DFT results

Task: estimate the HSE06 hybrid DFT result for LaYAg2 (Fm-3m) (remark: doubtful: it includes the strain energy of another functional's geometry).
Answer: formation energy from the elements -0.30 eV/atom